Calculated properties

At the DFT (r2SCAN) level, Ni-substituting Al at the [001] symmetric tilt Σ5 (210) grain boundary in CsCl-type NiAl (antisite coverage of 1 atom per 0.73 nm²) (remark: not checked against measurements; the host has moments that may be an artifact) shows a Rice-Wang embrittlement energy per antisite atom, negative if embrittling, antisite atom at the most stable site of either fracture surface of -1.06 eV, an antisite-induced change in the work of separation per area, most stable site on either fracture surface of -0.23 J m⁻² and an antisite free-surface segregation energy, preferred site on either fracture surface vs bulk NiAl substitutional site (negative if favourable) of -2.16 eV.

At the RPBE level, Co in place of Si at the CoSi(001) (B20) / TiN(111) (Ti-terminated) coincidence interface (one antisite atom per 1.15 nm², 6:15 coincidence of surface cells, 0° rotation, TiN strained by 1.5% and -2.4%) (remark: the same calculation in r2SCAN missed its lab check; an idealized interface, with no sites tried inside the TiN; the interface was relaxed in a higher electronic state; the conductor would break within itself first) shows a Rice–Wang ΔW_sep per antisite atom (TiN fracture surface, < 0 embrittling) of 1.65 eV.

At the RPBE level, Co substituting for Si at the coincidence interface of Si-terminated CoSi2(111) with Ti(0001) (one antisite atom per 0.86 nm², matched at 7:12 surface cells, rotated by 10.9°, Ti strained by -2.2% and -2.2%) (remark: the same calculation in r2SCAN missed its lab check; an idealized interface, with no sites tried inside the Ti; the partner has distorted; the interface was relaxed in a higher electronic state; the conductor would break within itself first) shows a Rice–Wang ΔW_sep per antisite atom (CoSi2 fracture surface, < 0 embrittling) of -0.90 eV.

At the DFT-PBEsol level, TiSi2 (Strukturbericht C54), (113) twin boundary, Si on Ti site (one antisite atom per 0.72 nm², with a the shortest axis and c the longest) (remark: not checked against measurements; the fracture surfaces are metastable) shows a Rice-Wang strengthening energy per antisite atom (positive = strengthening, negative = embrittling), antisite atom remaining in its as-cleaved surface site of -0.50 eV.